1. Ti₂CoZn (P4/mmm, #123), Au on the Zn site (Au_Zn), 1 out of 8: GGA-PBEsol (remark: doubtful: the cells may be in different spin or electronic states, so their differences needn't come from the stated change) substitution energy -0.20 eV
2. KNa₂Au₃P₂ (R3̄m, #166), As on the P site (As_P), 1 out of 16: HSE substitution energy -0.07 eV
3. Ag₂HgSnSe₂Te₂ (C2, #5), Pb on the Ag site (Pb_Ag), 1 out of 8: vdW-DF-cx (remark: doubtful: it includes the strain energy of another functional's geometry) substitution energy 0.02 eV
4. NbMo2Se4Te2, Cr substituting for Mo (next to 6 Se) in a sheet, 1 in 6: r²SCAN+rVV10 (remark: doubtful: the cells may differ in a second way, such as a distortion that only some of them made, so their differences needn't come from the stated change) substitution energy 0.92 eV